DFT results

r²SCAN predicts that a Zn atom (neighbours O at 1.89, 1.94 and 2.08 Å; H at 1.66 Å; nearest metal Zn at 2.98 Å; 1.66 Å from the defect) at an O vacancy holding one H (charge -1; as H on metal; the missing O was bonded to 1 In and 3 Zn; nearest metals Zn at 1.7 Å, Zn at 1.9 Å, Zn at 2.6 Å, In at 3.1 Å and Ga at 3.3 Å) in amorphous InGaZnO4 (remark: such values missed their lab check; a learned potential made the glass; metals trap two of the electrons, and in HSE06 such forms are almost never as stable as charge +1) has an electric quadrupole interaction constant C_Q(⁶⁷Zn) of 22.8 MHz and an asymmetry parameter of the nuclear quadrupole interaction of 0.50.

GGA-PBEsol gives the band of the rock of CH3 bonded to N (the 2nd highest in wavenumber of 3 such; one mode per cell) at the reacting site after the step O-Hf(C5H5)(NMe2)2* → O-HfH(C5H5)(NMe2)* + MeN=CH2 (earlier: HfCp(NMe2)3 binds at O-H and loses NMe2 as HNMe2) on SiO2(101) (α-cristobalite, 4.9 single silanols/nm²) (1.6 nm² cell) (remark: such values missed their lab check in r2SCAN+rVV10; the product may have lower forms) a ν̃_harm of 1097 cm⁻¹.